{"formula": "La4InCl5", "sg": "P-1", "case": "S_Cl (site 2 of 3), 1 out of 20", "xc": "r2SCAN meta-GGA", "substitution energy E_sub [eV]": -0.7}
{"formula": "La2Au7Al3", "sg": "P2/m", "case": "Pb_Al (next to 2 Al and 6 Au), 1 out of 6", "xc": "vdW-DF-C09", "remark": "doubtful: it includes the strain energy of another functional's geometry", "substitution energy E_sub [eV]": 1.2}